{"compound": "AlMgAu6", "space_group": "Fm-3m", "method": "PET-OMat-S (machine-learned potential)", "formation energy [eV/atom]": -0.31}
{"compound": "PtO2F2", "space_group": "P-1", "method": "rVV10", "formation energy [eV/atom]": -0.82}
{"compound": "InRh4TiMg2", "space_group": "P4/mmm", "method": "SCAN+rVV10", "formation energy [eV/atom]": -0.79}
{"compound": "ordered Sn0.375Ge0.625", "space_group": "R3m", "method": "GGA-PBEsol", "formation energy [eV/atom]": 0.08}
{"compound": "Cd2Pb2S3Se", "space_group": "R-3m", "method": "HSE", "formation energy [eV/atom]": -0.59}
{"compound": "Cd4SSe2Te", "space_group": "P2/m", "method": "SCAN", "remark": "doubtful: it includes the strain energy of another functional's geometry", "formation energy [eV/atom]": -0.50}
{"compound": "Cu2NiSc3", "space_group": "P4/mmm", "method": "HSE", "remark": "doubtful: it includes the strain energy of another functional's geometry", "formation energy [eV/atom]": -0.34}
{"compound": "Cd2SnGeAs4", "space_group": "I-42m", "method": "r²SCAN", "formation energy [eV/atom]": -0.14}